Compound & Space group & Method & Result \\
\hline
V2Fe2Au & P4/mbm & r2SCAN & V$_{zz}$ at the Fe nucleus -2.48 ×10²¹ V/m² \\
AuBi$_{3}$O$_{7}$ & C222$_{1}$, orthorhombic & r2SCAN & V$_{zz}$ at the Au nucleus 9.73 ×10²¹ V/m²; (V$_{xx}$ − V$_{yy}$)/V$_{zz}$ at the Au site 0.17; abs(C$_{Q}$) for Au 129 MHz; maximum gold nuclear quadrupole resonance (NQR) frequency 64.6 MHz \\
LaOSe$_{2}$V & C2/m, monoclinic & r2SCAN & V$_{zz}$ at the La nucleus 11.3 ×10²¹ V/m²; (V$_{xx}$ − V$_{yy}$)/V$_{zz}$ at the La site 0.14; abs(C$_{Q}$) for La 56.3 MHz; maximum lanthanum nuclear quadrupole resonance (NQR) frequency 12.0 MHz; V$_{zz}$ at the O nucleus -2.08 ×10²¹ V/m²; (V$_{xx}$ − V$_{yy}$)/V$_{zz}$ at the O site 0.57 \\
CaHfIr$_{2}$Ta & I-4m2, tetragonal & r2SCAN & V$_{zz}$ at the Ir nucleus -24.2 ×10²¹ V/m²; (V$_{xx}$ − V$_{yy}$)/V$_{zz}$ at the Ir site 0.31; abs(C$_{Q}$) for Ir 478 MHz; maximum iridium nuclear quadrupole resonance (NQR) frequency 243 MHz \\
IrPdTa & Cmcm, orthorhombic & r2SCAN & V$_{zz}$ at the Ir nucleus -12.8 ×10²¹ V/m²; (V$_{xx}$ − V$_{yy}$)/V$_{zz}$ at the Ir site 0.98 \\
Ge$_{2}$PtRhSr & P4/nmm, tetragonal & r2SCAN & V$_{zz}$ at the Pt nucleus -6.10 ×10²¹ V/m²; (V$_{xx}$ − V$_{yy}$)/V$_{zz}$ at the Pt site 0.00 \\
Mg4PdPt5 & Pmmm & r2SCAN & V$_{zz}$ at the Pd nucleus 0.73 ×10²¹ V/m²; (V$_{xx}$ − V$_{yy}$)/V$_{zz}$ at the Pd site 0.05; abs(C$_{Q}$) for Pd 11.6 MHz; maximum palladium nuclear quadrupole resonance (NQR) frequency 3.48 MHz \\
Pd$_{2}$PtSn & P4/mmm, tetragonal & r2SCAN & V$_{zz}$ at the Pt nucleus -19.1 ×10²¹ V/m²; (V$_{xx}$ − V$_{yy}$)/V$_{zz}$ at the Pt site 0.00 \\